First-principles data

crystal, functional, remark, result
Li(110) contact on ScPdSb(110), r2SCAN+rVV10 with HSE06 band edges, this method failed a lab check: a barrier's change between two metals on one substrate, electron barrier 0.404 eV; hole barrier -0.00368 eV
single-layer GeS in contact with Sb(011̄2), r2SCAN+rVV10 with HSE06 band edges, "this method failed a lab check: a barrier's change between two contacts, against spectra", electron barrier 1.03 eV; hole barrier 1.37 eV
single-layer PtS₂ in contact with NbSe₂, r2SCAN+rVV10 with HSE06 band edges, "this method failed a lab check: a barrier's change between two contacts, against spectra", electron barrier 1.39 eV; hole barrier 1.26 eV
Fm-3m Au(100) on P21/c Pb2O3(10-1), r2SCAN+rVV10 with HSE06 band edges, this method failed a lab check: a barrier's change between two metals on one substrate, electron barrier 0.576 eV; hole barrier 1.41 eV
Pm-3m MgAu(100) on R3m InGaZnO4(11-20), r2SCAN+rVV10 with HSE06 band edges, this method failed a lab check: a barrier's change between two metals on one substrate, electron barrier -0.218 eV; hole barrier 3.20 eV
P6/mmm TaB2(10-11) on F-43m GaP(110), r2SCAN+rVV10 with HSE06 band edges, this method failed a lab check: a barrier's change between two metals on one substrate, electron barrier 1.01 eV; hole barrier 1.21 eV
AgMg(110)/matlockite-structured LaOBr(001) stack, r2SCAN+rVV10 with HSE06 band edges, -, electron barrier 1.23 eV
Au(110) contact on CdGeAs₂(110), r2SCAN+rVV10 with HSE06 band edges, this method failed a lab check: a barrier's change between two metals on one substrate, electron barrier 0.0765 eV; hole barrier 0.377 eV
V(100) contact on MgMoN₂(101̄2), r2SCAN+rVV10 with HSE06 band edges, this method failed a lab check: a barrier's change between two metals on one substrate, electron barrier 1.12 eV; hole barrier 0.162 eV
"Fm-3m PtSn2(111) on P4mm PbTiO3(100), fit 2", r2SCAN+rVV10 with HSE06 band edges, this method failed a lab check: a barrier's change between two metals on one substrate, electron barrier 0.463 eV; hole barrier 2.39 eV
Pt(111) contact on InGaO₃(0001), r2SCAN+rVV10 with HSE06 band edges, this method failed a lab check: a barrier's change between two metals on one substrate, electron barrier 1.61 eV; hole barrier 1.68 eV
"TaSi₂(101̄1) contact on Sr₂NI(112̄0), lattice match 3", r2SCAN+rVV10 with HSE06 band edges, this method failed a lab check: a barrier's change between two metals on one substrate, electron barrier 1.01 eV; hole barrier 1.79 eV